Simulation summary

[DFT (r2SCAN)] silver subfluoride (Ag2F) (P-3m1): daylight through a 10 nm film = 92 %, width of hyperbolic range = 1.27 eV, mean interband ε2 from 800 to 2500 nm = 0.00
[DFT (r2SCAN)] Y4ScS7 (Cm): daylight through a 10 nm film = 88 %, width of hyperbolic range = 0.64 eV, mean interband ε2 from 800 to 2500 nm = 3.4